DFT results

formula & space group & theory & incompressibility [GPa] \\
\hline
AuCePt & #12 & r2SCAN+rVV10 & 107 \\